GW (G0W0@PBE) run on Na2 Nb1 O6 Sb1 in P4/mmm finished: calculated minimum direct band gap = 3.276 eV
r²SCAN run on Bi2 S1 Te2, two-dimensional (2D) nanosheet, uniaxial strain ε_xx = +3.6%, x ∥ shortest lattice vector finished: CBM depth below vacuum = 4.77 eV